Computed values

* melt-quenched amorphous Si<sub>0.39</sub>Y<sub>0.36</sub>Al<sub>0.25</sub>O<sub>1.23</sub>N<sub>0.31</sub>: r2SCAN+rVV10 (remark: a learned potential made the glass) material density 3.810 g/cm3, tensile modulus 124 GPa, mean cation coordination number 4.98, average nearest-neighbor bond length 2.013 Å, energy of formation ΔE<sub>f</sub> -2.96 eV/atom
* a-Co<sub>40</sub>Cr<sub>10</sub>Fe<sub>40</sub>Ta<sub>10</sub>: r²SCAN (remark: a learned potential made the glass) material density 9.346 g/cm3, CN_avg 12.7, average nearest-neighbor bond length 2.612 Å, energy of formation ΔE<sub>f</sub> 0.124 eV/atom
* a-Fe<sub>71</sub>B<sub>15</sub>Co<sub>14</sub>: r²SCAN (remark: a learned potential made the glass) material density 7.589 g/cm3, CN_avg 12.3, average nearest-neighbor bond length 2.495 Å, energy of formation ΔE<sub>f</sub> 0.0439 eV/atom
* melt-quenched amorphous Ta<sub>2</sub>O<sub>5</sub>-Ga<sub>2</sub>O<sub>3</sub>-BaO (molar ratio 58.8:16.7:24.6): r2SCAN+rVV10 (remark: a learned potential made the glass) material density 7.123 g/cm3, tensile modulus 84.2 GPa, mean cation coordination number 5.89, average nearest-neighbor bond length 2.127 Å, energy of formation ΔE<sub>f</sub> -2.93 eV/atom
* melt-quenched amorphous Ta<sub>2</sub>O<sub>5</sub>-Y<sub>2</sub>O<sub>3</sub> (molar ratio 62:38): r2SCAN+rVV10 (remark: a learned potential made the glass) material density 7.012 g/cm3, tensile modulus 92.6 GPa, mean cation coordination number 6.07, average nearest-neighbor bond length 2.113 Å, energy of formation ΔE<sub>f</sub> -3.35 eV/atom
* melt-quenched amorphous La<sub>0.6</sub>Si<sub>0.4</sub>O<sub>0.73</sub>N<sub>0.65</sub>: r2SCAN+rVV10 (remark: a learned potential made the glass) material density 5.318 g/cm3, tensile modulus 94.9 GPa, mean cation coordination number 5.60, average nearest-neighbor bond length 2.299 Å, energy of formation ΔE<sub>f</sub> -2.52 eV/atom
* melt-quenched amorphous Si<sub>0.44</sub>Y<sub>0.28</sub>Mg<sub>0.2</sub>Ti<sub>0.08</sub>O<sub>1.27</sub>N<sub>0.26</sub>: a learned potential mass density ρ<sub>m</sub> 3.579 g/cm3, total atom concentration 78.02 atoms/nm³, mean cation coordination number 4.994
* melt-quenched amorphous Se<sub>38</sub>Sb<sub>22</sub>Ge<sub>21</sub>As<sub>19</sub>: r2SCAN+rVV10 (remark: a learned potential made the glass) material density 5.025 g/cm3, tensile modulus 26.2 GPa, CN_avg 2.87, average nearest-neighbor bond length 2.551 Å, energy of formation ΔE<sub>f</sub> -0.0613 eV/atom